Simulation summary

- MgAu3Zn4 (C2/m): DFT (PBEsol) N(E) within ~0.2 eV of EF 0.228 states/eV per atom
- Ca3 Nb2 O8 (C2/m): DFT (r2SCAN) average nearest-neighbor distance around Nb (CN = 4) 1.851 Å
- Rb1 S2 Te1 (P1): optB88-vdW (remark: doubtful) directional harmonic mean hole mass ⟨1/mh*⟩⁻¹ 0.949 m_0
- Ni7 P4 Sc3 (C2/m), Mn-for-Ni substitution (MnNi) (site 2 of 4), 1 out of 14: DFT-LDA (remark: doubtful: it includes the strain energy of another functional's geometry) substitution energy E_sub 0.75 eV
- Hf1 Te4 Ti1 (P2/m), nanosheet, 3 monolayers: r2SCAN+D3(BJ) cleaving energy 0.40 J/m2
- Al2 N1 Sc6 (Fm-3m), neutral Sc-site vacancy (VSc), supercell of 36 atoms: DFT (r2SCAN) average nearest-neighbor outward relaxation at the defect site 0.100 Å, displacement d_max of the most displaced host atom 0.133 Å
- I1 O1 Rb3(11-20) (P63/mmc), 11.6 Å slab: r2SCAN+D4 calculated min. direct gap 0.716 eV
- Cu1 Hf1 Pd1(110) (I4mm), 14.3 Å slab: BEEF-vdW (remark: doubtful) N(E) within ~0.2 eV of EF 0.481 states/eV per atom